Computed values

| crystal | space group | case | theory | remark | result |
|---|---|---|---|---|---|
| HfPd2P2 | P-3m1, No. 164 | (11-20) slab, 3.9 Å slab | HSE06 | - | work function Φ 4.86 eV |
| V4CoNi4 | I4/mmm, No. 139 | - | PET-OMat-S (machine-learned potential) | - | B_0 200 GPa |
| Mg2Cd2S3Se | Cm, No. 8 | (010) slab, 8.2 Å slab | sX-LDA | - | computed VBM–CBM gap 2.87 eV |
| AgCu5 | Amm2, No. 38 | (010) slab, 7.9 Å slab | HSE06 | doubtful: it includes the strain energy of another functional's geometry | surface energy 1.25 J m-2 |
| TiCoNiCu | P4mm, No. 99 | (110) slab, 6.3 Å slab | AM05 | - | net magnetic moment μ 0.10 μ_B/atom |
| FeCo3B4 | Pm, No. 6 | - | PET-OMat-S (machine-learned potential) | - | shear modulus (VRH average) 144.7 GPa; Hill-averaged Young's modulus 372.4 GPa; Hill-averaged Poisson ratio 0.287 |
| MgZrN2 | Pnma, No. 62 | substitutional copper impurity at the magnesium site, sublattice concentration 1/8 | r²SCAN | - | cell length a 6.435 Å; b-axis lattice constant 4.445 Å; unit-cell parameter c 7.397 Å; ⟨d_NN⟩ (dopant site, 5-fold coordination) 2.200 Å; ΔV/V (per-atom volumes) -0.419 % |
| MgPd5Te | P4/mmm | Se substituting for Te, 1 in 4 | SOGGA | doubtful: it includes the strain energy of another functional's geometry | substitutional energy 0.34 eV |
| CaFe2Ni3 | P6/mmm | neutral Ni vacancy, 36-atom cell | PBEsol | - | density of states N(E) averaged over approximately E_F ± 0.4 eV 0.825 states/eV per atom; spin polarization near the Fermi level -58.83 %; total spin moment per cell 41.6 μB; maximum spin magnetic moment on a single atom 2.725 μB |
| Pb3Sn3Se2Te4 | Cm, No. 8 | substitutional indium impurity at the lead site (site 1 of 3), sublattice concentration 1/9 | LDA | - | computed largest energy gap near the Fermi level 0.307 eV; computed gap between the highest occupied and lowest unoccupied levels 0.000 eV |
| SrLa2 | I4/mmm | - | PBEsol | - | B_0 21 GPa |
| K4W2OCl10 | Fmmm, No. 69 | substitutional sulfur impurity at the chlorine site (3-fold site), sublattice concentration 1/20 | LDA | - | density of states N(E) averaged over approximately E_F ± 0.4 eV 0.546 states/eV per atom |
| HfZr3S4Se4 | P3 | As substituting for S (next to 1 Hf and 2 Zr), 1 in 12 | HSE06+D3(BJ) | doubtful: it includes the strain energy of another functional's geometry | substitutional energy 3.13 eV |
| Fe11Si5 | Pm-3m, No. 221 | substitutional germanium impurity at the silicon site (site 2 of 3), sublattice concentration 1/10 | PBEsol | - | density of states N(E) averaged over approximately E_F ± 0.4 eV 0.792 states/eV per atom; total spin moment per cell 24.46 μB; maximum spin magnetic moment on a single atom 2.580 μB |
| wolframite-type NiMoO4 | - | (001) slab, 9.7 Å slab | BEEF-vdW | not the ground state; doubtful: it includes the strain energy of another functional's geometry | surface energy 0.84 J m-2 |
| Na2CdSiSeS3 | Cm | - | PET-OMAD-S (machine-learned potential) | - | cell volume per atom 21.0 Å³/atom |